Formula, Symmetry, System, Theory, Remark, Result
monoclinic HfO2, -, (Zr_Hf + S_O) complex, r²SCAN, S_O–Zr_Hf(+6) has rearranged away from the named sites; S_O–Zr_Hf(+6) may not be converged; the host may rearrange around S_O(+6); S_O(+6) may not be converged, "binding energy Eb (S_O^+6 + Zr_Hf^0 -> (S_O–Zr_Hf)^+6, positive means attraction) -0.13 eV"
ordered Hf0.5Zr0.5O2, #7, "(Sr_Hf + F_O) complex, ordered mixed crystal", PBE0, the host may rearrange around F_O–Sr_Hf(+2); the host may rearrange around Sr_Hf(+1), "binding energy Eb (F_O^+1 + Sr_Hf^+1 -> (F_O–Sr_Hf)^+2, positive means attraction) 0.38 eV"
Tl2SiS3, #2, "point defect V_S, 2i site at (0.13, 0.51, 0.23), under the growth conditions most favorable for the defect", r²SCAN+rVV10 with HSE06 band edges, further charges may be stable, defect formation enthalpy with the Fermi energy at midgap 1.20 eV
AgMg2AlSe4, #121, point defect F_Se, r²SCAN+rVV10 with HSE06 band edges, -, "zero-phonon line for hole capture in charge state -1 1.65 eV; Franck–Condon relaxation energy on hole trapping by the -1 charge state 0.64 eV; average phonon energy ⟨ħω⟩ for hole trapping at a defect of charge -1 26 meV; lower-bound Huang-Rhys factor for capture of a hole by the defect with charge -1 24.6; ΔEb (classical, nonradiative hole capture, q = -1) 0.40 eV; luminescence peak if a centre of charge -1 captures a hole radiatively 1.01 eV"
Si2N2O, #36, (B_Si + B_Si) complex, HSE, shallow levels aren't counted, lowest stable charge state q_min -2 e
MgZn3Se4, P-43m, "(100) surface, ending in half a plane of Zn over 2 Se, from the bulk band edges", HSE, -, ionization potential 6.19 eV
K4Nb2Si8O23, P-1, "(110) surface, ending in O over K, KO, Si and O", r²SCAN, -, specific surface energy 0.68 J m-2
MgSnN2, #122, point defect Co_Sn, r²SCAN with HSE06 band edges, -, N_unpaired (q = +2) 1; N_unpaired (q = +1) 0.00; N_unpaired (q = 0) 5; N_unpaired (q = -1) 4
BeGeAs2(1 0 1) surface, #122, "outermost layer half a plane of As, subsurface Be, from the bulk band edges", r²SCAN, -, conduction band minimum below the vacuum level 3.79 eV
Zr2Fe3Si(10-12) surface, #194, "outermost layer Zr, subsurface 2 Fe, Zr and Fe", r²SCAN, -, local magnetic moment of the topmost Zr atoms 0.53 Bohr magnetons; local magnetic moment of the topmost Fe atoms 2.70 Bohr magnetons
TaCo4Ga3(1 0 1) surface, #139, "outermost layer half a plane of Ga, subsurface Co, Ga, Co and Ta", r²SCAN, -, specific surface energy 2.17 J m-2
ordered Bi2Te2.5S0.5, #8, -, r²SCAN+rVV10, -, layer thickness between outermost atomic planes 7.66 angstrom; bulk interlayer spacing 10.37 angstrom; minimum interlayer atom–atom distance 3.74 angstrom
TeF4(1 0 0) surface, #19, "outermost layer F, subsurface F and TeF, from the bulk band edges", r²SCAN+rVV10, -, ionization potential 8.17 eV
m-ZrO2, -, point defect Sn_Zr, HSE, -, transition level (-2/0) above Ev 4.36 eV; transition level (-2/0) below Ec 0.89 eV
Ba2Ge2Te5, #33, "point defect V_Ge, 4a (0.06, 0.52, 0.36), allowed μi giving the lowest defect ΔHf", r²SCAN+rVV10 with HSE06 band edges, further charges may be stable, formation energy in the +2 charge state with the Fermi level at the valence band maximum 0.49 eV; formation energy in the +1 charge state with the Fermi level at the valence band maximum 1.00 eV; formation energy in the 0 charge state with the Fermi level at the valence band maximum 1.36 eV; formation energy in the -1 charge state with the Fermi level at the valence band maximum 2.38 eV; formation energy in the -2 charge state with the Fermi level at the valence band maximum 3.41 eV
rutile TiO2, P42/mnm, Nb on Ti's site next to a vacancy of Ti, HSE, sensitive to the host's soft mode; the host may rearrange around Nb_Ti–v_Ti(+1); the host may rearrange around v_Ti(0), "binding energy Eb (Fermi level at the host's own trapped hole's level, positive means attraction) 0.13 eV"
RhTe6I3, R-3c, O on I's site, r²SCAN+rVV10 with HSE06 band edges, further charges may be stable, N_unpaired (q = 0) 1; N_unpaired (q = -1) 0.00
α-quartz SiO2, #154, (Ge_Si + Ge_Si) complex, HSE, Ge_Si–Ge_Si(-2) has rearranged away from the named sites; some electrons of Ge_Si–Ge_Si(-2) may be the host's own; the host may rearrange around Ge_Si–Ge_Si(-2), total magnetic moment in charge state -2 0 Bohr magnetons
zinc-blende ZnS(1 0 0) surface, -, "outermost layer half a plane of Zn, subsurface S", r²SCAN, -, out-of-plane displacement of outer zinc atoms (positive away from the slab centre) -1.06 angstrom
K2PdP2(1 1 0) surface, #63, "outermost layer K, subsurface P", r²SCAN+rVV10, -, specific surface energy 0.38 J m-2
Sc2Co3Ir(01-12) surface, #166, "outermost layer half a plane of Co, subsurface Sc", r²SCAN, -, average surface stress (fxx + fyy)/2 (positive in tension) 2.2 N/m
CdSi0.5Sn0.5P2, #122, substitutionally disordered alloy, HSE, -, calculated VBM–CBM gap 1.89 eV
Mg2InPN4, #31, point defect Fe_Mg, HSE, -, donor level (0/+1) above Ev 1.65 eV; donor level (0/+1) below Ec 1.57 eV
Al4GeO8, #12, "point defect Ge_Al, Wyckoff site 4i, x = 0.24, y = 0, z = 0.64", r²SCAN with HSE06 band edges, -, FWHM at 300 K of the luminescence from hole capture by a centre of charge -1 0.81 eV
Ni20Ga3B6, #225, dilute point defect O_B, r²SCAN, with a chemical potential of -0.88 eV for the replaced atom, ΔH_sol (elemental solute reference) 0.46 eV
pre-perovskite PbTiO3, I4/m, "(100) surface, ending in Pb (out of PbO) over O, O, O (out of PbO) and PbTi, from the bulk band edges", HSE, -, conduction band minimum below the vacuum level 2.09 eV
2H-MoS2, #194, (F_S + C_S) complex, HSE, shallow levels aren't counted, maximum stable defect charge q 0 e; lowest stable charge state q_min -2 e
K-phase YSiO2N, C2/c, "C on N's site, site 8f at 0.04 0.05 0.87, in the growth that favours it most", r²SCAN with HSE06 band edges, "By its imaginary polar vibration the perfect crystal would distort at 0 K, and these numbers are for the undistorted form", defect formation enthalpy with the Fermi energy at midgap 2.43 eV
ZrNF, P21/c, "(011) surface, ending in F over ZrN2, from the bulk band edges", r²SCAN, -, conduction band minimum below the vacuum level 2.61 eV
Co3Al3Si4, #229, "Al–Si antisite pair, charge: 0", r²SCAN, -, close anti-site pair energy 0.17 eV
AgVTeO5(0 0 1) surface, #14, "outermost layer 2 O, subsurface V", r²SCAN, -, specific surface energy 0.58 J m-2
La4Al2O9, P21/c, "interstitial H, in the growth that favours it most", r²SCAN with HSE06 band edges, -, formation energy in the +1 charge state with the Fermi level at the valence band maximum -2.20 eV; formation energy in the -1 charge state with the Fermi level at the valence band maximum 5.31 eV